DFT results

Task: estimate the r2SCAN+SOC result for a neutral Zn vacancy in AgZn2GaO4 in I-42m (pure-element reservoirs, 32-atom supercell) (remark: doubtful: it includes the strain energy of another functional's geometry).
Answer: formation enthalpy 5.0 eV

Q: What does DFT-PBEsol give for neutral Al on the Ti site (next to 3 Al, 3 Ni, 5 Ru and 3 Ti) in Ti2Ru2NiAl in P3m1 (pure-element reservoirs, 36-atom supercell)?
A: The formation enthalpy is -0.4 eV.